Calculated properties

DFT-PBE gives the (010) surface of Cd5Se2Te3 (space group Cm) (9.1 Å film) a surface energy of 0.21 J/m². MACE-MPA-0 (machine-learned potential) predicts that the (11-20) face of Be4CdS3Se2 (space group R3m) (film 3.6 angstroms in thickness) has a surface energy of 0.28 J/m². PBEsol+D3 predicts that the (111) surface of AuGa2 (space group Fm-3m) (14.1 Å film) (remark: doubtful: it includes the strain energy of another functional's geometry) has a surface energy of 1.11 J/m². DFT-PBE gives the (111) face of CaF2-type cobalt disilicide (film 9.3 angstroms in thickness) a surface energy of 1.50 J/m². PET-MAD-S 1.6 (machine-learned potential) gives the (11-20) face of Y-Ag-Hg-In compound Y4AgHg2In (space group R-3m) (film 12.9 angstroms in thickness) a surface energy of 1.04 J/m². PW91 predicts that the (010) face of BiCuTeSe (space group Pmc2_1) (film 4.4 angstroms in thickness) (remark: doubtful: it includes the strain energy of another functional's geometry) has a surface energy of 0.12 J/m². DFT-PBEsol predicts that the (100) face of PtCoGeSi (space group P2_1) (film 8.9 angstroms in thickness) has a surface energy of 0.78 J/m². DFT-PBEsol predicts that the (11-20) face of V2CSi (space group R-3m) (film 8.6 angstroms in thickness) has a surface energy of 2.62 J/m².